Q: What does rev-vdW-DF2 on r2SCAN+rVV10 geometries give for a single O2 molecule on pristine free-standing 2D SiO2 (hexagonal bilayer) (saddle-point configuration for penetration)?
A: The M_tot (spin) is 2 μB.

Task: estimate the r2SCAN result for a single Ir impurity atom in fluorosilicate glass (FSG) (SiOF) with 7% F (in the 0 charge state, mean over the most stable site of each cell) (remark: not checked against measurements; the glass is a bond-switching model).
Answer: solution energy relative to bulk Ir 5.04 eV and E_sol vs. isolated Ir atom -2.06 eV

Task: estimate the r2SCAN+rVV10 result for a Pca2_1 Hf0.5Zr0.5O2(001) ferroelectric capacitor with Cu(001) electrodes under short-circuit boundary conditions (8 cation planes thick, ordered alloy, fcc Cu strained to fit the film, abrupt single-domain model, polarization counted from cubic fluorite, at the interface that the polarization points toward) (remark: not checked against measurements).
Answer: areal number density of film Hf to electrode Cu contacts 15.1 per nm², minimum d(Hf–Cu) across the interface (film Hf, electrode Cu) 2.88 Å and average contact length d_avg from hafnium in the film to copper in the electrode 3.03 Å

Q: What does ωB97X-D3(BJ) give for gaseous SiH2BrI⁺ (doublet, cation of: bromoiodosilane)?
A: The zero-point energy EZP is 0.519 eV, the ω_min (harmonic) is 113 cm^-1 and the maximum harmonic vibrational wavenumber is 2374 cm^-1.

Q: What does r2SCAN give for a free-standing 0.48 nm diameter [110] nanowire of RuSi (space group Pm-3m) (6 atoms per repeat, as Ru3Si3)?
A: The average change in bond distances from the unrelaxed bulk cut to the optimized geometry is -5.6 % and the max. NW cross-sectional width (nucleus to nucleus) is 3.7 Å.

Q: What does ωB97X-D3(BJ) give for the transition state of the gas-phase ligand exchange Pt(MeCp)(CH3)3 + Al(CH3)2Cl → Pt(MeCp)(CH3)2Cl + Al(CH3)3 (reaction step 2 of 2 on the singlet potential energy surface)?
A: The r_Pt–C (bond cleaved in the reaction) is 3.75 Å, the Pt–C Mayer BO (bond cleaved in the reaction) is 0.00, the r_Al–Cl (bond cleaved in the reaction) is 2.35 Å, the Al–Cl Mayer BO (bond cleaved in the reaction) is 0.56, the r(Pt–Cl) for the bond made in the reaction is 2.42 Å and the Pt-Cl Mayer bond order (bond formed by the reaction) is 0.46.

Q: What does rev-vdW-DF2 give for an ordered monolayer of the thiol C6H6S (R-SH → RS* + H*, R = phenyl, H* on a surface anion) on unfunctionalized Cu2O(111) (coverage 3.23 molecules nm⁻², 1 per surface cell) (remark: this kind of calculation missed its lab check; such tilts were far too large; a non-stoichiometric surface may be more stable; includes a rearrangement of the surface)?
A: The tail-group tilt (from surface normal) is 50 °.

Task: estimate the DD-PBE0 result for oxygen interstitial (O_i) in a-In-Ga-Zn-O with In:Ga:Zn = 2:1:2 (at a site where it rests at charge 0 as a peroxide ion, with O bonded to Zn at 2.10 Å, In at 2.20 Å, In at 2.21 Å, and O bonded to In at 2.28 Å, In at 2.41 Å, In at 2.51 Å, Fermi level at the conduction band minimum, against ½O2) (remark: a learned potential made the glass; not checked against measurements, and a related check on crystals missed; a single hole may be bound too weakly; one site in one model).
Answer: formation energy in charge state -1 0.34 eV

Q: What does PBEsol give for silicon atoms randomly occupying rhodium lattice sites in orthorhombic rhodium silicide (RhSi) (space group #62) (Rh-site fraction 24%, overall site fraction 12.0/100) (remark: a cell changed shape, which a film might not allow)?
A: The Fermi-level DOS per atom is 0.28 states/(eV atom).

Task: estimate the PBEsol on HSE06 geometries result for a vacancy of O in hexagonal La2O3 (space group P-3m1) (charge -2, spin 1, on the O site with 4 La at a mean 2.39 Å, about C3v symmetry, nucleus: La with 7 O at 2.37 to 2.77 Å, 6.02 Å from the atom with the most spin) (remark: hardly checked against measurements for such a metal; the orbital term is left out, and may be large; the isotropic part lacks core polarization).
Answer: isotropic hyperfine constant a_iso of ¹³⁹La -54.7 MHz and lanthanum-139 axial hyperfine parameter b (with A∥ = a + 2b) -4.83 MHz

Q: What does scalar-relativistic LDA give for an isolated neutral Be–B atom pair (lowest-energy electronic solution found, vs. two non-interacting atoms) (remark: not checked against measurements)?
A: The interatomic potential energy U(r) at r = 0.05 Å is 4341.5 eV, the interatomic potential energy U(r) at r = 0.07 Å is 2807.9 eV, the interatomic potential energy U(r) at r = 0.1 Å is 1719.8 eV, the interatomic potential energy U(r) at r = 0.125 Å is 1243.3 eV, the interatomic potential energy U(r) at r = 0.15 Å is 940.5 eV and the interatomic potential energy U(r) at r = 0.2 Å is 581.7 eV.

Task: estimate the PBEsol on r2SCAN geometries result for one additional Al atom in an amorphous SiOₓ network with x = 1.75 (averaged over cells with only the lowest-energy site of each counted) (remark: not checked against measurements; the glass is a bond-switching model).
Answer: (3+/+) CTL above the VBM 0.05 eV and (+/0) CTL above the VBM 2.83 eV